Calculated properties

BaO2 in P21/c
functional: r²SCAN
average Bader volume of Ba: 24.3 Å^3
average Bader volume of O: 14.2 Å^3

monoclinic CdPb₅Te₆ in No. 12
functional: r²SCAN+rVV10
average Bader volume of Pb: 27.5 Å^3
average Bader volume of Cd: 21.0 Å^3
average Bader volume of Te: 39.7 Å^3

hexagonal AgBaP in No. 187
functional: r²SCAN+rVV10
average Bader volume of Ba: 26.4 Å^3
average Bader volume of Ag: 23.2 Å^3
average Bader volume of P: 27.7 Å^3

InZrTaO6 in P-31c
functional: r²SCAN
average Bader volume of In: 12.1 Å^3
average Bader volume of Zr: 10.1 Å^3
average Bader volume of Ta: 9.0 Å^3
average Bader volume of O: 13.4 Å^3